When Sr₃SSe₂(11-20) surface in P-3m1 (film 4.3 angstroms in thickness) is calculated with r²SCAN, the electron affinity is 1.8 eV.
When a neutral vacancy on the Ge sublattice (site 1 of 3) in SiGe in P2₁/m (germanium-rich, 48 atoms/cell) is calculated with HSE (remark: doubtful: it includes the strain energy of another functional's geometry), the defect formation energy is 4.7 eV.
When Ti substituting for Hf in cotunnite HfO₂ (1 out of 16) is calculated with MACE-MPA-0 (machine-learned potential), the substitution energy is 2.1 eV.
When Ti₂Ir₆B in P4/mmm is calculated with r²SCAN, the lattice constant a is 3.995 Å and the lattice constant c is 7.789 Å.
When Rb2GeClI3 in Immm is calculated with PET-MAD-S 1.6 (machine-learned potential), the shear modulus (Hill average) is 8.09 GPa, the Young's modulus (Hill average) is 20.84 GPa, the highest zone-centre vibration of the computed cell is 104.7 cm⁻¹, the Poisson's ratio (Hill average) is 0.287, the longitudinal speed of sound in a polycrystal is 2.655 km/s and the transverse speed of sound in a polycrystal is 1.450 km/s.
When LiAlSe₂(110) surface in I-42d (film 8.3 angstroms in thickness) is calculated with TM, the surface energy is 0.6 J/m2.
When a neutral vacancy on the Zn sublattice in Pt₅ZnAl₂ in Cmmm (32-atom supercell, referenced to the pure elements) is calculated with GGA-PBEsol, the defect formation energy is 2.1 eV.
When InVO4 in Pnc2 is calculated with GGA-PBEsol, the lattice constant a is 4.990 Å, the lattice constant b is 4.638 Å and the lattice constant c is 5.845 Å.